Task: estimate the GGA-PBEsol result for interstitial H at the coincidence interface of Si-terminated CoSi2(111) with β-Si3N4(0001) (solute coverage 1 atom per 0.49 nm², 4:1 coincidence cell, 0° rotation, Si3N4 strained -1.2% and -1.2%) (remark: the same calculation in r2SCAN missed its lab check; an idealized interface, with no sites tried inside the Si3N4; the fracture surfaces are metastable; includes a transfer of charge that parted faces wouldn't have).
Answer: Rice-Wang ΔW_sep per solute, solute retained on the cleaved Si3N4 surface (< 0 embrittling) -0.27 eV

Q: What does RPBE give for B at the Σ11 (113)[1-10] symmetric tilt grain boundary of fcc Cu (0.85 nm² per solute atom) (remark: only its sign in r2SCAN was checked against measurements)?
A: The Rice-Wang strengthening energy per solute atom (positive = strengthening, negative = embrittling), solute in its most stable site on either fracture surface is 0.43 eV.

Q: What does GGA-PBEsol give for oxygen at the Mo(110)//bcc Ta(110) coincidence interphase boundary (1 solute per 0.63 nm², 9:8 surface unit cell match, twist angle 19.5°, Ta strain 1.1% and 1.1%) (remark: the same calculation in r2SCAN missed its lab check; an idealized interface, with no sites tried inside the Ta; an atom of the conductor has entered the other material)?
A: The Rice-Wang change in cleavage work per impurity atom (negative when embrittling), impurity left on the Mo side of the cleaved interface is -1.68 eV.

Task: estimate the GGA-PBEsol result for B at the coincidence interface of Mo(110) with N-terminated TiN(111) (one solute atom per 0.98 nm², matched at 14:13 surface cells, rotated by 0.8°, TiN strained by 0.2% and -2.7%) (remark: the same calculation in r2SCAN missed its lab check; an idealized interface, with no sites tried inside the TiN; the fracture surfaces are metastable).
Answer: Rice-Wang change in cleavage work per impurity atom (negative when embrittling), impurity left on the Mo side of the cleaved interface -1.24 eV

Q: What does GGA-PBEsol give for Ag at the Σ9 (114)[1-10] symmetric tilt grain boundary in bcc Mo (one solute atom per 0.84 nm²) (remark: only its sign in r2SCAN was checked against measurements)?
A: The effect of solute on work of separation, per solute atom, Rice-Wang (positive = cohesion-enhancing, negative = embrittling), without solute rearrangement to other surface sites is -0.94 eV.

Task: estimate the GGA-PBEsol result for P substituting for Ti at the coincidence interface of C54 TiSi2(001) with Si-terminated 3C-SiC(111) (area per solute 0.59 nm², commensurate at 3:7 surface cells, twist angle of 10.7°, in-plane strains of 1.6% and 1% in SiC, lattice axes labelled a < b < c) (remark: the same calculation in r2SCAN missed its lab check; an idealized interface, with no sites tried inside the SiC; the two sides sheared, so it depends on the coverage; includes a transfer of charge that parted faces wouldn't have).
Answer: Rice-Wang ΔW_sep per solute, solute retained on the cleaved SiC surface (< 0 embrittling) -2.52 eV

Task: estimate the RPBE result for Ru substituting for Al at the Σ5 (210)[001] symmetric tilt grain boundary in L12 Al3Sc (one solute atom per 1.12 nm²) (remark: not checked against measurements).
Answer: effect of solute on work of separation, per solute atom, Rice-Wang (positive = cohesion-enhancing, negative = embrittling), without solute rearrangement to other surface sites 1.86 eV

Task: estimate the RPBE result for Ru substitution for Cu at the (101)[010] symmetric tilt GB in CuAl2 (θ phase) (0.92 nm² per solute atom) (remark: not checked against measurements; a lower structure of the clean boundary exists).
Answer: Rice-Wang strengthening energy per solute atom (positive = strengthening, negative = embrittling), solute in its most stable site on either fracture surface 0.30 eV

Task: estimate the GGA-PBEsol result for fcc Rh symmetric tilt Σ5 (310)/[001] GB with C solute (0.91 nm² per solute atom) (remark: only its sign in r2SCAN was checked against measurements).
Answer: Rice-Wang strengthening energy per solute atom (positive = strengthening, negative = embrittling), solute in its most stable site on either fracture surface -0.59 eV

Q: What does RPBE give for Zn at the Cu(111)/TaN(0001) coincidence interface with Ta-terminated WC-type TaN (solute coverage 1 atom per 0.66 nm², 4:3 coincidence cell, 30° rotation, TaN strained -0.6% and -0.6%) (remark: the same calculation in r2SCAN missed its lab check; an idealized interface, with no sites tried inside the TaN; the conductor would break within itself first)?
A: The Rice-Wang change in cleavage work per impurity atom (negative when embrittling), impurity left on the Cu side of the cleaved interface is -0.16 eV.

Task: estimate the r²SCAN result for Mn at the Σ11 (113)[1-10] symmetric tilt grain boundary in fcc Ir (one solute atom per 0.86 nm²) (remark: only its sign was checked against measurements).
Answer: effect of solute on work of separation, per solute atom, Rice-Wang (positive = cohesion-enhancing, negative = embrittling), without solute rearrangement to other surface sites -0.31 eV and ΔW_sep (solute at its as-cleaved surface site) -0.06 J/m^2

Q: What does RPBE give for N at the Σ3 (111)[1-10] symmetric tilt grain boundary in bcc W (one solute atom per 0.70 nm²) (remark: only its sign in r2SCAN was checked against measurements)?
A: The Rice-Wang strengthening energy per solute atom (positive = strengthening, negative = embrittling), solute in its most stable site on either fracture surface is 0.00 eV.

Task: estimate the r²SCAN result for boron segregated at the Ru(0001)∥Ta-terminated WC-type TaN(0001) coincidence interface (solute coverage 1 atom per 1.01 nm², 16:13 coincidence cell, 13.9° rotation, TaN strained 2.2% and 2.2%) (remark: this method missed its lab check; an idealized interface, with no sites tried inside the TaN; the host has moments that may be an artifact; the conductor would break within itself first).
Answer: Rice-Wang change in cleavage work per impurity atom (negative when embrittling), impurity left on the Ru side of the cleaved interface 0.52 eV and change in the Griffith work of interfacial separation due to the solute (solute on the Ru fracture surface) 0.08 J/m^2

Task: estimate the GGA-PBEsol result for substitutional Mn on the Al site at the Σ3 (111)[1-10] symmetric tilt grain boundary of CsCl-type NiAl (0.57 nm² per solute atom) (remark: not checked against measurements).
Answer: Rice-Wang strengthening energy per solute atom (positive = strengthening, negative = embrittling), solute in its most stable site on either fracture surface 0.09 eV

Task: estimate the RPBE result for Mo at the Σ7 (21-30)[0001] symmetric tilt grain boundary in hcp Ru (one solute atom per 0.61 nm²) (remark: only its sign in r2SCAN was checked against measurements; the host has moments that may be an artifact).
Answer: effect of solute on work of separation, per solute atom, Rice-Wang (positive = cohesion-enhancing, negative = embrittling), without solute rearrangement to other surface sites 0.28 eV

Q: What does GGA-PBEsol give for Cl substituting for Co at the coincidence interface of Si-terminated CoSi2(111) with Ti(0001) (1 solute per 0.86 nm², 7:12 surface unit cell match, twist angle 10.9°, Ti strain -2.2% and -2.2%) (remark: the same calculation in r2SCAN missed its lab check; an idealized interface, with no sites tried inside the Ti; the partner has distorted; the fracture surfaces are metastable; a lower, rearranged form isn't counted; the interface was relaxed in a higher electronic state; the conductor would break within itself first)?
A: The Rice-Wang ΔW_sep per solute, solute retained on the cleaved CoSi2 surface (< 0 embrittling) is -2.81 eV.

Task: estimate the r2SCAN+rVV10 result for Zn solute at the Cu(111)∥BLG coincidence-lattice interface (area per solute 0.66 nm², commensurate at 12:13 surface cells, twist angle of 16.1°, in-plane strains of -1.5% and -1.5% in the graphene) (remark: the same calculation in r2SCAN missed its lab check; an idealized interface, with no sites tried inside the graphene).
Answer: Rice-Wang change in cleavage work per impurity atom (negative when embrittling), impurity left on the Cu side of the cleaved interface -0.06 eV and change in the Griffith work of interfacial separation due to the solute (solute on the Cu fracture surface) -0.01 J/m^2

Task: estimate the r²SCAN result for As substituting for Si at the (112)[1-10] Σ3 symmetric tilt grain boundary in fluorite-type CoSi2 (1.04 nm² per solute atom) (remark: not checked against measurements; the fracture surfaces are metastable).
Answer: effect of solute on work of separation, per solute atom, Rice-Wang (positive = cohesion-enhancing, negative = embrittling), without solute rearrangement to other surface sites -0.92 eV, ΔW_sep (solute at its as-cleaved surface site) -0.14 J/m^2 and FS segregation energy of the solute from a substitutional site in bulk CoSi2, solute remaining at the site exposed by cleavage (negative = bound) -1.10 eV

Task: estimate the r²SCAN result for carbon at the commensurate interface between Cu(111) and the Ta-terminated (0001) surface of trigonal Ta2N (solute coverage 1 atom per 0.72 nm², 13:9 coincidence cell, 13.9° rotation, Ta2N strained -1.2% and -1.2%) (remark: this method missed its lab check; an idealized interface, with no sites tried inside the Ta2N; the conductor would break within itself first).
Answer: Rice-Wang ΔW_sep per solute, solute retained on the cleaved Ta2N surface (< 0 embrittling) -0.80 eV and solute effect on work of separation, ΔW_sep per unit area, solute on the Ta2N cleavage surface -0.18 J/m^2

Task: estimate the r²SCAN result for S substituting for Co at the coincidence interface of Si-terminated CoSi2(111) with Ru(0001) (1 solute per 0.86 nm², 7:13 surface unit cell match, twist angle 5.2°, Ru strain 2% and 2%) (remark: this method missed its lab check; an idealized interface, with no sites tried inside the Ru; the conductor would break within itself first).
Answer: Rice-Wang ΔW_sep per solute, solute retained on the cleaved CoSi2 surface (< 0 embrittling) -1.92 eV and solute effect on work of separation, ΔW_sep per unit area, solute on the CoSi2 cleavage surface -0.36 J/m^2

Task: estimate the RPBE result for interstitial N at the coincidence interface of Si-terminated NiSi2(111) with Ti-terminated TiN(111) (solute coverage 1 atom per 0.88 nm², 7:12 coincidence cell, 10.9° rotation, TiN strained -2.8% and -2.8%) (remark: the same calculation in r2SCAN missed its lab check; an idealized interface, with no sites tried inside the TiN; the conductor would break within itself first).
Answer: Rice-Wang ΔW_sep per solute, solute retained on the cleaved NiSi2 surface (< 0 embrittling) 1.30 eV

Q: What does r²SCAN give for Pd at the Cu(111)/bcc Ta(110) coincidence interface (1 solute per 0.78 nm², 14:10 surface unit cell match, twist angle 10.2°, Ta strain 3.1% and -2.7%) (remark: this method missed its lab check; an idealized interface, with no sites tried inside the Ta; the conductor would break within itself first)?
A: The Rice-Wang change in cleavage work per impurity atom (negative when embrittling), impurity left on the Cu side of the cleaved interface is 0.22 eV and the change in the Griffith work of interfacial separation due to the solute (solute on the Cu fracture surface) is 0.05 J/m^2.

Q: What does GGA-PBEsol give for Ru substituting for Si at the (112)[1-10] symmetric tilt grain boundary in C11b MoSi2 (one solute atom per 0.82 nm²) (remark: not checked against measurements)?
A: The Rice-Wang strengthening energy per solute atom (positive = strengthening, negative = embrittling), solute in its most stable site on either fracture surface is 0.12 eV.

Task: estimate the RPBE result for substitutional S on the Al site at the Σ3 (112)[1-10] symmetric tilt grain boundary of CsCl-type IrAl (0.88 nm² per solute atom) (remark: not checked against measurements).
Answer: Rice-Wang strengthening energy per solute atom (positive = strengthening, negative = embrittling), solute in its most stable site on either fracture surface -2.23 eV